Within DD-RSH-CAM, the Co_i defect in Al3 In1 P4 [No. 215] (an ordered alloy) (remark: this charge state isn't settled) is found to have a distance from the Co atom to its nearest neighbour, P (charge +2) of 2.38 Å, a distance from the Co atom to its nearest neighbour, P (charge +1) of 2.38 Å and a distance from the Co atom to its nearest neighbour, P (charge 0) of 2.31 Å. The Co_i defect in Al1 In1 P2 [No. 115] was studied in DD-RSH-CAM (remark: this charge state isn't settled), where its distance from the Co atom to its nearest neighbour, P (charge +2) equals 2.41 Å, its distance from the Co atom to its nearest neighbour, P (charge +1) equals 2.35 Å and its distance from the Co atom to its nearest neighbour, P (charge 0) equals 2.39 Å.